{"formula": "wurtzite aluminum nitride", "sg": "P63mc", "case": "complex formed by Sc replacing Al and Ge replacing Al, charge -1, atom: N with 3 Al at 1.89 to 1.90 Å and 1 Ge at 1.99 Å, 2.0 Å from the defect", "xc": "HSE06 ΔSCF on r2SCAN geometries", "remark": "such values missed their lab check", "core-level N 1s binding-energy shift (relative to the perfect crystal) [eV]": -0.27}
{"formula": "gaseous dimethylamine (HNMe2)", "case": "N atom (bonded to H and 2 C), isolated molecule", "xc": "all-electron r2SCAN ΔSCF on r2SCAN+rVV10 geometries", "core-level N 1s binding-energy shift (relative to N bonded to 3 H in gaseous NH3) [eV]": -0.65}
{"formula": "clean (010) surface of β-Ga2O3", "case": "N atom (in C4H12N2Si; bonded to 2 C and Si) of reacted SiH(NMe2)3 (split into C4H12N2Si (on Ga and O), H (on Ga) and C2H6N (on Ga)), coverage 0.73 per nm²", "xc": "PBEsol ΔSCF on r2SCAN+rVV10 geometries", "remark": "not checked against measurements; the surface is metastable, as it has a lower form; other products may be lower", "core-level N 1s binding-energy shift (relative to N bonded to 2 C and Si in gaseous SiH(NMe2)3) [eV]": 0.81}
{"formula": "TaN(001)–amorphous HfO2–TaN(001) junction with O added at an areal density of 4.8 nm⁻²", "case": "N atom (bonded to 1 Al at 1.93 Å and 4 Ta at 2.16 to 2.37 Å; bonded to the added Al; 0.3 Å into the electrode from the electrode's outer plane) at Al on Ta's site (in the electrode's outer plane) in a stack", "xc": "r2SCAN ΔSCF", "remark": "atoms' shifts narrowly missed their lab check; one small model of the interface; the stack has a lower, rebuilt form", "core-level N 1s binding-energy shift (relative to the same atom without the defect) [eV]": -0.44}
{"formula": "ZrO2(-111) (monoclinic, hydroxylated, bridging OH at 4.5 nm⁻²)", "case": "N atom (in C6H16HfN2; bonded to 2 C and Hf; accepting an H bond from O) of the adsorbed product of the step O-H* + O-Hf(NEtMe)3* → (O)2Hf(NEtMe)2* + HNEtMe (earlier: Hf(NEtMe)4 binds at O-H and loses NEtMe as HNEtMe), coverage 0.75 per nm²", "xc": "PBEsol ΔSCF on r2SCAN+rVV10 geometries", "remark": "not checked against measurements; the product may have lower forms", "core-level N 1s binding-energy shift (relative to N bonded to 2 C and Hf in gaseous Hf(NEtMe)4) [eV]": -0.50}
{"formula": "fully strained Al0.25Ga0.75N epilayer on GaN(0001)", "case": "N atom (bonded to 4 Ga at 1.86 to 2.01 Å; 3.2 Å from the defect's centre; 6.1 Å into the GaN from the interface at the N face (000-1) of GaN) at an N vacancy (charge +3; 6.2 Å into the GaN from the interface at the N face (000-1) of GaN) in a stack", "xc": "r2SCAN ΔSCF on HSE06 geometries", "remark": "atoms' shifts narrowly missed their lab check; one small model of the interface; the alloy is an ordered stand-in", "core-level N 1s binding-energy shift (relative to the same atom without the defect) [eV]": 1.22}
{"formula": "H/Ru(0001) (1 ML, fcc hollow)", "case": "N atom (bonded to 2 C and Si) of intact adsorbed SiH3(NEt2), coverage 0.99 per nm²", "xc": "RPBE ΔSCF on r2SCAN+rVV10 geometries", "remark": "not checked against measurements", "core-level N 1s binding-energy shift (relative to N bonded to 2 C and Si in gaseous SiH3(NEt2), after adding the adsorbate-free surface's work function) [eV]": -0.89}
{"formula": "bare (111)-oriented iridium surface", "case": "N atom (in C2H6N; bonded to 2 C, and to 2 Ir of the surface) of the adsorbed product of the step Ti(NMe2)4 → Ti(NMe2)3* + NMe2*, coverage 0.98 per nm²", "xc": "r2SCAN ΔSCF on r2SCAN+rVV10 geometries", "remark": "not checked against measurements; the product may have lower forms", "core-level N 1s binding-energy shift (relative to N bonded to 2 C and Ti in gaseous Ti(NMe2)4, after adding the adsorbate-free surface's work function) [eV]": 1.38, "initial-state part of the N 1s shift (relative to N bonded to 2 C and Ti in gaseous Ti(NMe2)4, after adding the adsorbate-free surface's work function) [eV]": 4.09, "final-state (screening) part of the N 1s shift (relative to N bonded to 2 C and Ti in gaseous Ti(NMe2)4, after adding the adsorbate-free surface's work function) [eV]": -2.71}
{"formula": "bare rutile TiO2(110)", "case": "N atom (in C6H14N; bonded to 2 C, and to Ti of the surface) of the adsorbed product of the step SiH3(NiPr2) → SiH3* + NiPr2*, coverage 0.87 per nm²", "xc": "PBEsol ΔSCF on r2SCAN+rVV10 geometries", "remark": "not checked against measurements; the product may have lower forms", "core-level N 1s binding-energy shift (relative to N bonded to 2 C and Si in gaseous SiH3(NiPr2)) [eV]": -0.44}
{"formula": "bare (111)-oriented copper surface", "case": "N atom (bonded to 2 C and Ti, and to Cu of the surface; one of 2 alike) of intact adsorbed Ti(NMe2)4, coverage 0.67 per nm²", "xc": "RPBE ΔSCF on r2SCAN+rVV10 geometries", "remark": "not checked against measurements", "core-level N 1s binding-energy shift (relative to N bonded to 2 C and Ti in gaseous Ti(NMe2)4, after adding the adsorbate-free surface's work function) [eV]": 0.27}
{"formula": "sinoite (disilicon dinitride oxide)", "case": "vanadium replacing Si, charge +1, atom: N with 2 Si at 1.76 Å and 1 V at 1.77 Å, 1.8 Å from the defect", "xc": "HSE06 ΔSCF on r2SCAN geometries", "remark": "such values missed their lab check", "core-level N 1s binding-energy shift (relative to the perfect crystal) [eV]": 0.96}
{"formula": "SiO2/GaN system (polar GaN orientations)", "case": "N atom (bonded to 4 Ga at 1.88 to 1.98 Å; 2.8 Å from the defect's centre; 1.4 Å into the GaN from the interface at the Ga face (0001) of GaN) at an O vacancy with added F (charge +1; 1.0 Å into the amorphous SiO2 from the interface at the Ga face (0001) of GaN) in a stack", "xc": "HSE06 ΔSCF", "remark": "atoms' shifts narrowly missed their lab check; one small model of the interface", "core-level N 1s binding-energy shift (relative to the same atom without the defect) [eV]": 1.17}
{"formula": "Si3N4-covered Si(001)", "case": "N atom (bonded to 1 H at 1.03 Å and 3 Si at 1.84 to 1.89 Å; 3.4 Å from the defect's centre; 1.4 Å into the amorphous Si3N4 from the interface) at interstitial H (charge +1; 0.4 Å into the amorphous Si3N4 from the interface) in a stack", "xc": "r2SCAN ΔSCF on HSE06 geometries", "remark": "atoms' shifts narrowly missed their lab check; one small model of the interface; a bond of the stack has broken", "core-level N 1s binding-energy shift (relative to the mean line inside the amorphous Si3N4 without the defect) [eV]": 1.92}
{"formula": "β-Si3N4 (0001) facet functionalized with OH at 6.0/nm² and NH at 6.0/nm²", "case": "N atom (in C11H24HfN3; bonded to 2 C and Hf; N-C 1.45 Å, N-Hf 2.03 Å) of reacted HfCp(NMe2)3 (turned into C11H24HfN3 (with H from the slab, on O)), coverage 0.67 per nm²", "xc": "PBEsol ΔSCF on r2SCAN+rVV10 geometries", "remark": "not checked against measurements; the surface is metastable, as it has a lower form; other products may be lower", "core-level N 1s binding-energy shift (relative to N bonded to 2 C and Hf in gaseous HfCp(NMe2)3, a mean over 3 such atoms) [eV]": 0.01}
{"formula": "NH-terminated TiN(111) (1 ML of NH on the sites of the next N layer)", "case": "N atom (bonded to 2 H, and to Ti of the surface) of intact adsorbed NH2, coverage 1.08 per nm²", "xc": "RPBE ΔSCF on r2SCAN+rVV10 geometries", "remark": "not checked against measurements; an idealized termination; at best metastable, as a reacted form is lower; a bond of the surface opens; the hole is probably overscreened in this small cell", "core-level N 1s binding-energy shift (relative to N bonded to 3 H in gaseous NH3, after adding the adsorbate-free surface's work function) [eV]": -4.51}
{"formula": "hexagonal boron nitride", "case": "complex formed by a H interstitial defect and Si replacing B, at the measured lattice, charge 0, atom: N with 3 B at 1.45 to 1.46 Å, 2.9 Å from the defect", "xc": "r2SCAN ΔSCF", "remark": "such values missed their lab check", "core-level N 1s binding-energy shift (relative to the perfect crystal) [eV]": 0.12, "initial-state part of the N 1s shift (relative to the perfect crystal) [eV]": 0.18, "final-state (screening) part of the N 1s shift (relative to the perfect crystal) [eV]": -0.06}
{"formula": "bare InP(110)", "case": "N atom (bonded to 2 C and Si, and to In of the surface) of intact adsorbed SiMe3(NMe2), coverage 0.68 per nm²", "xc": "HSE06 ΔSCF on r2SCAN+rVV10 geometries", "remark": "not checked against measurements", "core-level N 1s binding-energy shift (relative to N bonded to 2 C and Si in gaseous SiMe3(NMe2)) [eV]": 0.45}
{"formula": "OH-terminated amorphous Al2O3 (7.2 OH nm⁻²)", "case": "N atom (bonded to 2 H and C, and to Al of the surface) of intact adsorbed EtNH2, coverage 0.90 per nm²", "xc": "r2SCAN ΔSCF on r2SCAN+rVV10 geometries", "remark": "not checked against measurements; one small patch, and a learned potential made the glass; the surface is metastable, as it has a lower form", "core-level N 1s binding-energy shift (relative to N bonded to 2 H and C in gaseous EtNH2) [eV]": 1.13, "initial-state part of the N 1s shift (relative to N bonded to 2 H and C in gaseous EtNH2) [eV]": 2.29, "final-state (screening) part of the N 1s shift (relative to N bonded to 2 H and C in gaseous EtNH2) [eV]": -1.16}
{"formula": "bare (110)-oriented molybdenum surface", "case": "N atom (in C4H11NSi; bonded to 2 C and Si, and to Mo of the surface) of reacted SiH3(NEt2) (split into C4H11NSi (on Mo) and 2 × H (on Mo)), coverage 0.89 per nm²", "xc": "RPBE ΔSCF on r2SCAN+rVV10 geometries", "remark": "not checked against measurements; other products may be lower", "core-level N 1s binding-energy shift (relative to N bonded to 2 C and Si in gaseous SiH3(NEt2), after adding the adsorbate-free surface's work function) [eV]": -0.45}
{"formula": "clean In0.5Ga0.5As(110) slab", "case": "N atom (bonded to 2 H and N) of intact adsorbed N2H4, coverage 0.69 per nm²", "xc": "PBEsol ΔSCF on r2SCAN+rVV10 geometries", "remark": "not checked against measurements; the alloy is an ordered stand-in", "core-level N 1s binding-energy shift (relative to N bonded to 2 H and N in gaseous N2H4) [eV]": -1.38}
{"formula": "alpha-gallium(III) nitride", "case": "complex formed by Al replacing Ga and Al replacing Ga, charge 0, atom: N with 2 Al at 1.90 to 1.91 Å and 2 Ga at 1.96 Å, 1.9 Å from the defect", "xc": "PBEsol ΔSCF on r2SCAN geometries", "remark": "such values missed their lab check", "core-level N 1s binding-energy shift (relative to the perfect crystal) [eV]": -0.17}
{"formula": "2H-molybdenum(IV) sulfide", "sg": "P63/mmc", "case": "complex formed by Re replacing Mo and N replacing S, 2H polytype, at the measured lattice, charge 0, atom: N with 1 Re at 2.02 Å and 2 Mo at 2.03 Å, part of the defect", "xc": "r2SCAN ΔSCF", "remark": "such values missed their lab check", "core-level N 1s binding-energy shift (relative to N on S's site at charge -1) [eV]": 0.68, "initial-state part of the N 1s shift (relative to N on S's site at charge -1) [eV]": 0.68, "final-state (screening) part of the N 1s shift (relative to N on S's site at charge -1) [eV]": 0.00}
{"formula": "Si4O5N2-covered Si(001)", "case": "N atom (bonded to 2 Si at 1.61 Å with an angle of 157°; 3.7 Å from the defect's centre; 1.7 Å into the amorphous Si4O5N2 from the interface) at an N vacancy (charge -1; 1.6 Å into the amorphous Si4O5N2 from the interface) in a stack", "xc": "r2SCAN ΔSCF on HSE06 geometries", "remark": "atoms' shifts narrowly missed their lab check; one small model of the interface", "core-level N 1s binding-energy shift (relative to the mean line inside the amorphous Si4O5N2 without the defect) [eV]": -3.39}
{"formula": "HfO2(001) (monoclinic, hydroxylated, bridging OH at 7.6 nm⁻²)", "case": "N atom (in C11H24HfN3; bonded to H, 2 C and Hf; donating an H bond to O) of reacted HfCp(NMe2)3 (turned into C11H24HfN3 (with H from the slab, on Hf and O)), coverage 0.95 per nm²", "xc": "r2SCAN ΔSCF on r2SCAN+rVV10 geometries", "remark": "not checked against measurements; other products may be lower", "core-level N 1s binding-energy shift (relative to N bonded to 2 C and Hf in gaseous HfCp(NMe2)3, a mean over 3 such atoms) [eV]": 2.06, "initial-state part of the N 1s shift (relative to N bonded to 2 C and Hf in gaseous HfCp(NMe2)3, a mean over 3 such atoms) [eV]": 2.69, "final-state (screening) part of the N 1s shift (relative to N bonded to 2 C and Hf in gaseous HfCp(NMe2)3, a mean over 3 such atoms) [eV]": -0.63}
{"formula": "OH-terminated amorphous InGaZnO4 (6.9 OH nm⁻²)", "case": "N atom (bonded to 2 C and Si, and to Ga of the surface) of intact adsorbed SiH2(NEt2)2, coverage 0.43 per nm²", "xc": "PBEsol ΔSCF on r2SCAN+rVV10 geometries", "remark": "not checked against measurements; one small patch, and a learned potential made the glass; the surface is metastable, as it has a lower form; at best metastable, as a reacted form is lower; a bond of the surface opens", "core-level N 1s binding-energy shift (relative to N bonded to 2 C and Si in gaseous SiH2(NEt2)2) [eV]": -0.04}
{"formula": "bare (110)-oriented tungsten surface", "case": "N atom (bonded to 2 C and Ta; one of 2 alike) of intact adsorbed Ta(NMe2)5, coverage 0.88 per nm²", "xc": "RPBE ΔSCF on r2SCAN+rVV10 geometries", "remark": "not checked against measurements; partly dissociated, with a bond stretched by over 18%; at best metastable, as a reacted form is lower; the hole is probably overscreened in this small cell; a charge-transfer final state, so the main line may lie higher", "core-level N 1s binding-energy shift (relative to N bonded to 2 C and Ta in gaseous Ta(NMe2)5, a mean over 5 such atoms, after adding the adsorbate-free surface's work function) [eV]": -0.12}
{"formula": "(2×1)-reconstructed Si(100) surface with one Si–OH and one Si–H per dimer, all Si–OH on the same side of the row", "case": "N atom (in a molecule with no bond to the surface; bonded to 2 C; accepting an H bond from O) of intact adsorbed imidazole, coverage 0.85 per nm²", "xc": "PBEsol ΔSCF on r2SCAN+rVV10 geometries", "remark": "not checked against measurements; the surface is metastable, as it has a lower form", "core-level N 1s binding-energy shift (relative to N bonded to 2 C in gaseous imidazole) [eV]": -0.16}
{"formula": "orthorhombic Hf0.5Zr0.5O2 slab between the (111) surfaces of two TiN electrodes, with a further 5.6 O atoms per square nanometre", "case": "N atom (bonded to 6 Ti at 2.13 to 2.17 Å; 3.0 Å from the defect's centre; 3.5 Å into the electrode from the electrode's outer plane that the polarization points away from) at an N vacancy (3.5 Å into the electrode from the electrode's outer plane that the polarization points towards) in a stack", "xc": "r2SCAN ΔSCF", "remark": "atoms' shifts narrowly missed their lab check; one small model of the interface; the oxide has a head-to-head domain wall", "core-level N 1s binding-energy shift (relative to the same atom without the defect) [eV]": 0.08}
{"formula": "bare (111)-oriented rhodium surface", "case": "N atom (bonded to 2 C and Hf) of intact adsorbed HfCp(NMe2)3, coverage 1.01 per nm²", "xc": "r2SCAN ΔSCF on r2SCAN+rVV10 geometries", "remark": "not checked against measurements; partly dissociated, with a bond stretched by over 18%; the hole is probably overscreened in this small cell; a charge-transfer final state, so the main line may lie higher", "core-level N 1s binding-energy shift (relative to N bonded to 2 C and Hf in gaseous HfCp(NMe2)3, a mean over 3 such atoms, after adding the adsorbate-free surface's work function) [eV]": 0.35, "final-state (screening) part of the N 1s shift (relative to N bonded to 2 C and Hf in gaseous HfCp(NMe2)3, a mean over 3 such atoms, after adding the adsorbate-free surface's work function) [eV]": -1.58}